Computed values

At the rigid-ion Morse (force field) level, theta-Al$_2$O$_3$ (C2/m) (uniaxial strain ε = +1.2% along [001]) shows an E(ε) − E(0) of 0.773 meV/atom and a uniaxial stress σ (positive in tension) of 2.277 GPa.
According to GGA-PBE, ordered W$_{0.5}$Mo$_{0.5}$Al$_5$ (P312) (+6.75% [11$\bar{2}$0]/[1$\bar{1}$00] shear strain) (remark: doubtful) has an E(ε) − E(0) of 18.56 meV/atom.
According to GGA-PBEsol, cubic perovskite CsHgF$_3$ ((001) biaxial strain, ε = +2.4%) has an E(ε) − E(0) of 5.715 meV/atom and a mean biaxial stress (tension positive) of 2.203 GPa.
At the PET-OMAD-S (machine-learned potential) level, MoPAs (Cmc21) (+3.6% uniaxial strain along [100]) shows an E(ε) − E(0) of 10.55 meV/atom and a uniaxial stress σ (positive in tension) of 6.198 GPa.
According to PET-OMat-S (machine-learned potential), In1 Pd1 Sn2 (P$\bar{3}$m1) ((10$\bar{1}$0) biaxial strain, ε = +2.4%) has an E(ε) − E(0) of 5.210 meV/atom and a mean biaxial stress (tension positive) of 1.400 GPa.
According to SevenNet-0 (machine-learned potential), a sheet of Hf3S4Se2 (+1% uniaxial strain in its plane, at right angles to a shortest lattice vector) has an E(ε) − E(0) of 0.685 meV/atom and a uniaxial membrane stress (negative in compression) of 0.560 N/m.
According to PET-OMAD-S (machine-learned potential), PtNiSi2 (Pmc21) (-1.5% uniaxial strain along [001]) has an E(ε) − E(0) of 1.743 meV/atom and a uniaxial stress σ (positive in tension) of -2.682 GPa.
According to GGA-PBEsol, Mg1 O3 Si1 (Cm) ((100) biaxial strain, ε = +0.75%) has an E(ε) − E(0) of 0.599 meV/atom and a mean biaxial stress (tension positive) of 1.292 GPa.
At the GGA-PBEsol level, Sr4As2O (I4/mmm) (-1.5% uniaxial strain along [110]) shows an E(ε) − E(0) of 1.632 meV/atom and a uniaxial stress σ (positive in tension) of -1.281 GPa.
At the PET-OMAD-S (machine-learned potential) level, Rh1 Ru5 (Pmm2) ([100] axis strained by +4.5%, remaining dimensions unchanged) shows an E(ε) − E(0) of 41.98 meV/atom and a uniaxial stress σ (positive in tension) of 20.95 GPa.
According to GGA-PBEsol, Au1 I1 Te2 (Pmma) (+4.5% [010]/[100] shear strain) has an E(ε) − E(0) of 1.107 meV/atom and a shear stress τ of 0.256 GPa.
At the non-SCC DFTB (tight binding) level, 2H-SiC ((0001) biaxial strain, ε = -0.75%) shows an E(ε) − E(0) of 2.093 meV/atom and a mean biaxial stress (tension positive) of -4.352 GPa.
At the SevenNet-l3i5 (machine-learned potential) level, Co5 Pt1 Ti4 (P4/mmm) ((001) biaxial strain, ε = +3%) shows an E(ε) − E(0) of 13.34 meV/atom and a mean biaxial stress (tension positive) of 5.629 GPa.
At the GGA-PBE level, Cs3 F7 Ti1 (P4/mbm) ((001) biaxial strain, ε = -2.4%) shows an E(ε) − E(0) of 2.135 meV/atom and a mean biaxial stress (tension positive) of -0.677 GPa.
According to PET-OMAD-S (machine-learned potential), As1 Ba4 Bi1 (Cmcm) ((100) biaxial strain, ε = +1.5%) has an E(ε) − E(0) of 3.391 meV/atom and a mean biaxial stress (tension positive) of 0.881 GPa.
According to PET-MAD-S 1.6 (machine-learned potential), ordered Hf$_{0.5}$Zr$_{0.5}$NbO$_4$ (P$\bar{4}$m2) ((001) biaxial strain, ε = -1%) has an E(ε) − E(0) of 3.874 meV/atom and a mean biaxial stress (tension positive) of -5.826 GPa.
According to PET-OMat-S (machine-learned potential), Co1 Ir1 Ni2 Si4 (Pm) ((001) biaxial strain, ε = +2.4%) has an E(ε) − E(0) of 12.39 meV/atom and a mean biaxial stress (tension positive) of 6.290 GPa.
At the MACE-MPA-0+D3(BJ) (machine-learned potential) level, elpasolite K$_2$NaAlF$_6$ ((111) biaxial strain, ε = +1.5%) shows an E(ε) − E(0) of 1.696 meV/atom and a mean biaxial stress (tension positive) of 1.304 GPa.
According to Stillinger-Weber (force field), a sheet of Mo1 S6 W2 (-0.5% in-plane biaxial strain) has an E(ε) − E(0) of 0.656 meV/atom and a mean normal membrane stress (tension positive) of -0.758 N/m.
According to GGA-PBEsol, a sheet of Mo2S3Se (+1.5% uniaxial strain along a shortest lattice vector) has an E(ε) − E(0) of 2.303 meV/atom and a uniaxial membrane stress (negative in compression) of 1.800 N/m.
At the r2SCAN+D3(BJ) level, ordered Hf$_{0.5}$Zr$_{0.25}$Ti$_{0.25}$S$_{0.5}$Se$_{1.5}$ (Cm) ((100) biaxial strain, ε = -1.5%) shows an E(ε) − E(0) of 5.601 meV/atom and a mean biaxial stress (tension positive) of -2.360 GPa.
At the GGA-PBEsol level, Al9 Pt2 (P2$_1$/c) ((001) plane strained biaxially by +2.25%, remaining dimensions unchanged) (remark: doubtful) shows an E(ε) − E(0) of 14.62 meV/atom.
At the PET-OMat-S (machine-learned potential) level, CuPt-ordered In$_{0.5}$Ga$_{0.5}$Sb ([11$\bar{2}$0] axis strained by +2%, remaining dimensions unchanged) shows an E(ε) − E(0) of 2.874 meV/atom and a uniaxial stress σ (positive in tension) of 1.331 GPa.
According to LDA, wurtzite AlN (P6$_3$mc) ((10$\bar{1}$0) biaxial strain, ε = +0.8%) has an E(ε) − E(0) of 1.630 meV/atom and a mean biaxial stress (tension positive) of 3.288 GPa.
At the PET-OMAD-S (machine-learned potential) level, ordered PtGe$_{0.5}$Si$_{0.5}$ (Pmma) ((001) biaxial strain, ε = -2%) shows an E(ε) − E(0) of 10.32 meV/atom and a mean biaxial stress (tension positive) of -5.561 GPa.
According to EAM (force field), ordered W$_{0.25}$Mo$_{0.75}$ (P2/m) ((001) biaxial strain, ε = -3%) has an E(ε) − E(0) of 44.70 meV/atom and a mean biaxial stress (tension positive) of -15.48 GPa.
According to PET-OMAD-S (machine-learned potential), simple cubic Si ((111) plane strained biaxially by +2%, remaining dimensions unchanged) has an E(ε) − E(0) of 7.967 meV/atom and a mean biaxial stress (tension positive) of 4.037 GPa.
According to rSCAN, ordered Sn$_{0.5}$Ge$_{0.5}$S$_{1.5}$Se$_{0.5}$ (P1) ((001) biaxial strain, ε = -1.5%) has an E(ε) − E(0) of 0.474 meV/atom and a mean biaxial stress (tension positive) of -0.164 GPa.
At the MACE-MPA-0 (machine-learned potential) level, Pb3 Se2 Te1 (C2/c) ((100) plane strained biaxially by -2.4%, remaining dimensions unchanged) shows an E(ε) − E(0) of 10.97 meV/atom and a mean biaxial stress (tension positive) of -2.410 GPa.
According to GGA-PBEsol, tistarite (Ti$_2$O$_3$) ((0001) biaxial strain, ε = +1%) has an E(ε) − E(0) of 1.810 meV/atom and a mean biaxial stress (tension positive) of 3.424 GPa.
At the Stillinger-Weber (force field) level, wurtzite CdS (P6$_3$mc) ((10$\bar{1}$0) biaxial strain, ε = +1%) shows an E(ε) − E(0) of 2.039 meV/atom and a mean biaxial stress (tension positive) of 1.291 GPa.
According to GGA-PBE, Ag6 Sb1 Sn1 (Pmm2) ((001) plane strained biaxially by +3%, remaining dimensions unchanged) (remark: doubtful) has an E(ε) − E(0) of 17.35 meV/atom.